With r2SCAN, we obtain for a Zn atom (bonded to 4 O; 3.15 Å from the defect) at an O vacancy (charge +2; the missing O was bonded to 3 In and 1 Zn; nearest metals Zn at 2.3 Å, In at 2.3 Å, In at 2.4 Å, In at 2.7 Å and Zn at 3.1 Å) in non-crystalline In–Ga–Zn oxide with [In]:[Ga]:[Zn] = 10:1:1 (remark: such values missed their lab check; a learned potential made the glass; the sign means little, as η is near 1) a ⁶⁷Zn C_Q of 17.7 MHz and an electric-field-gradient (EFG) asymmetry η of 0.92.